crystal  symmetry  theory  remark  mixing energy relative to CrMoN2 and CrWN2 in the P-3m1 structure [meV atom⁻¹]
WMo3Cr4N8  P-3m1  DFT-r2SCAN  doubtful: the cell and its end members may not have kept one structure  -1.993